| Compound | Space group | Theory | Remark | Total magnetic moment per atom [Bohr magnetons per atom] |
|---|---|---|---|---|
| CuFeSeS | I212121 | r2SCAN+rVV10 | - | 0.00 |
| tetragonal La4NiSb5 | P4/nmm, No. 129 | r2SCAN+rVV10 | - | 0.00 |
| hexagonal MgCoC | P6_3/mmc, No. 194 | r2SCAN meta-GGA | - | 0.00 |
| CuScTcS4 | Imm2 | r2SCAN meta-GGA | - | 0.00 |
| Al2V2O7 | C2/c | HSE06 hybrid DFT | the magnetic order is undecided | 0.18 |
| V3Fe3Sn4 | P1 | r2SCAN meta-GGA | - | 0.19 |
| triclinic LaAl3Te6 | P-1, No. 2 | r2SCAN+rVV10 | - | 0.00 |
| monoclinic Ca4C3 | P2/m, No. 10 | r2SCAN meta-GGA | - | 0.05 |
| triclinic Cs4In4Si4O15 | P1, No. 1 | r2SCANh | - | 0.00 |
| Mn5Fe2S8 | Aea2 | r2SCAN meta-GGA | - | 1.00 |
| Ti2TaC | P63/mmc | r2SCAN meta-GGA | - | 0.00 |
| monoclinic Mg12Cd2Zn4Ni3O21 | Cm, No. 8 | r2SCAN+U | - | 0.00 |
| monoclinic ZnScInSe4 | C2/c, No. 15 | r2SCAN+rVV10 | - | 0.00 |
| trigonal Cu3AlAs2 | P3m1, No. 156 | r2SCAN+rVV10 | - | 0.00 |
| Al2RuO5 | P-3m1 | r2SCAN meta-GGA | the magnetic order is undecided | 0.00 |
| SrCu3SbO5 | P-1 | r2SCAN meta-GGA | - | 0.00 |
| hexagonal Mg2Ga2O3 | P6_3/mmc, No. 194 | r2SCAN meta-GGA | - | 0.00 |
| trigonal Li6AlCl9 | P-31m, No. 162 | r2SCAN+rVV10 | - | 0.00 |
| triclinic TiV2S7 | P-1, No. 2 | r2SCAN+rVV10 | the magnetic order is undecided | 0.20 |
| monoclinic ZrAs2O5 | C2/c, No. 15 | r2SCAN+rVV10 | - | 0.00 |
| triclinic NiSbO(PO4) | P-1, No. 2 | r2SCAN+U+rVV10 | - | 0.00 |
| orthorhombic BaCa2O3 | Pmma, No. 51 | r2SCAN meta-GGA | - | 0.00 |
| tetragonal W3Ru3Cd | P4/nmm, No. 129 | r2SCAN meta-GGA | the magnetic order is undecided | 0.15 |
| tetragonal Ba2SnSiAs4 | I-42m, No. 121 | r2SCAN+rVV10 | - | 0.00 |
| CuAu2TiSe4 | P-42m | r2SCAN+rVV10 | - | 0.00 |
| orthorhombic Pt4Au5P | Cmcm, No. 63 | r2SCAN meta-GGA | - | 0.00 |
| monoclinic Ba2CuCoN2 | P2_1/c, No. 14 | r2SCAN meta-GGA | the magnetic order is undecided | 0.00 |
| orthorhombic Li2BeF4 | Pnma, No. 62 | r2SCAN+rVV10 | - | 0.00 |
| sillimanite (Al2SiO5) | Pnma | SCAN | - | 0.00 |
| cubic TiCrCuAl | F-43m, No. 216 | GGA-PBEsol | - | 0.14 |
| Ba2ZnO3 | C2/c | r2SCAN meta-GGA | - | 0.00 |
| triclinic CsRbSc6In6(NO2)2F40 | P-1, No. 2 | r2SCAN meta-GGA | - | 0.00 |